r2SCAN+U predicts that NiCrV4O12 (space group No. 1) has a magnetisation of 0.10 T. DFT-r2SCAN predicts that VPt5 (space group No. 65) has a magnetisation of 0.16 T and a spin polarisation at Fermi level of 28 %. DFT-r2SCAN gives V6AlAs (space group No. 200) a magnetisation of 0.15 T and a spin polarisation at Fermi level of -38 %. DFT-r2SCAN predicts that Ni3PtO (space group No. 221) has a magnetisation of 0.22 T and a spin polarisation at Fermi level of -20 %. r2SCAN+rVV10 predicts that KTlPuBr6 (space group No. 163) has a magnetisation of 0.14 T. DFT-r2SCAN gives CaCo5Ge3 (space group No. 63) a magnetisation of 0.51 T and a spin polarisation at Fermi level of 1 %. r2SCAN+rVV10 predicts that NaHfCl14 (space group No. 1) has a magnetisation of 0.025 T. r2SCAN+rVV10 gives Na2PaU2S6 (space group No. 12) a magnetisation of 0.29 T. DFT-r2SCAN predicts that FeAu5 (space group No. 189) has a magnetisation of 0.38 T and a spin polarisation at Fermi level of -26 %. DFT-r2SCAN gives Fe3Sn2Ge (space group P6/mmm) a magnetisation of 0.80 T and a spin polarisation at Fermi level of 15 %. DFT-r2SCAN predicts that Ba3ScZr2O9 (space group No. 164) has a magnetisation of 0.052 T and a spin polarisation at Fermi level of -91 %. DFT-r2SCAN predicts that Sr2YRhO6 (space group No. 14) has a magnetisation of 0.17 T and a spin polarisation at Fermi level of -100 %.